Computed values

r²SCAN gives ordered ZrIn<sub>0.75</sub>Al<sub>0.25</sub> in P4/mmm, #123 an unscreened free-carrier plasma energy ħω_p of 4.47 eV, a lowest of the three principal unscreened plasma energies of 2.57 eV, a lowest plasmon frequency of 14.66 eV, a solar energy absorption of an opaque layer of 46 %, a daylight transmission at 10 nm thickness of 28 % and a width of the energy range where the principal components of Re ε differ in sign of 0.00 eV. r2SCAN+rVV10 predicts that Rb<sub>2</sub>PaSb<sub>2</sub>S<sub>6</sub> in C2/m, #12 has an electron effective mass at 2° from the a axis of 0.82 m₀, an electron effective mass along b of 1.3 m₀ and an electron effective mass m<sub>e</sub>* at 2° from the (001) normal of 19 m₀. r2SCAN+U predicts that magnesium vanadium oxide (MgV<sub>2</sub>O<sub>4</sub>) in Pbcm, #57 has a V NQCC (absolute value) of 7.94 MHz and a highest-frequency V NQR line of 1.68 MHz. r2SCAN + spin-orbit coupling gives Ca2ZnBi2 in P21/c an electronic band gap at the r2SCAN+SOC level of 0.00 eV. r²SCAN gives lanthanum gold carbide (La<sub>5</sub>Au<sub>2</sub>C<sub>2</sub>) in Pbam, #55 a total spin mag. moment incl. SO coupling of 0.81 μB per formula unit. r²SCAN predicts that the La-Ga-Al compound La<sub>3</sub>Ga<sub>4</sub>Al<sub>7</sub> in C2/m, #12 has a ρλ along the worst axis of 30.2 ×10⁻¹⁶ Ω m². r²SCAN predicts that Bi3CuO6 in Cmc21 has a μ<sub>0M</sub> of 0.016 T and a degree of spin polarisation at the Fermi energy of 19 %. r²SCAN gives LaGeO3Cl in C2/m an E<sub>hull</sub> of 60 meV atom⁻¹, a cohesive energy of the solid of 5.54 eV atom⁻¹ and a calculated density of 5.05 g/cm3. r2SCAN+U gives K<sub>2</sub>PbCu(NO<sub>2</sub>)<sub>6</sub> in Fmmm, #69 a ΔE<sub>f</sub> of -0.72 eV atom⁻¹. r²SCAN predicts that IrPd3Al4 in P4/mmm has a volume of 14.0 Å^3/atom. r²SCAN predicts that ordered ZrSb<sub>0.5</sub>P<sub>0.5</sub> in P6<sub>3</sub>/mmc, #194 has an abs. cross section per particle volume (small sphere in water, 400–700 nm) of 12 μm²/μm³ and an abs. cross section per particle volume (small sphere in water, 700–1350 nm) of 5.9 μm²/μm³. r2SCAN+rVV10 gives La<sub>4</sub>As<sub>3</sub>Te in Pmmm, #47 a ΔE<sub>f</sub> of -1.86 eV atom⁻¹. r²SCAN predicts that the Zr-Cu-Al compound ZrCu<sub>3</sub>Al<sub>2</sub> in P6/mmm, #191 has a closest Cu–Al contact distance of 2.45 angstrom and a closest Zr–Al contact distance of 2.94 angstrom. r2SCAN+U gives CrSnO(BO<sub>3</sub>) in Pnma, #62 a mean combined spin moment of each Cr atom and the polarization it induces of 3 Bohr magnetons. r²SCAN gives platinum indium silicide (Pt<sub>5</sub>InSi) in P4/mmm, #123 a plasma energy of 4.61 eV, an rms Fermi velocity ⟨v_F²⟩^(1/2) of 5.51 ×10⁵ m/s, a λ × ρ<sub>0</sub> of 14.3 ×10⁻¹⁶ Ω m², a lowest plasma frequency ω<sub>p</sub> of 4.25 eV, a ħω_p (max) of 4.79 eV and a ρλ product along the best axis of 13.6 ×10⁻¹⁶ Ω m². r²SCAN predicts that SrLaPd4In2 in P-6m2 has an ε<sub>2</sub> at 0.5 eV excluding the intraband (Drude) term of 90, an ε<sub>2</sub> at 0.75 eV excluding the intraband (Drude) term of 32, an ε<sub>2</sub> at 1 eV excluding the intraband (Drude) term of 13, an ε<sub>2</sub> at 1.25 eV excluding the intraband (Drude) term of 9.9, an ε<sub>2</sub> at 1.5 eV excluding the intraband (Drude) term of 8.7 and an ε<sub>2</sub> at 2 eV excluding the intraband (Drude) term of 8.8.